First-principles data

## STeW (space group P6$_{3}$mc), P3m1 order with 40% unlike pairs
SCAN results
remark: doubtful: it includes the strain energy of another functional's geometry
energy per atom referenced to the P-3m1-ordered phase with 10% unlike pairs: -17.07 meV atom⁻¹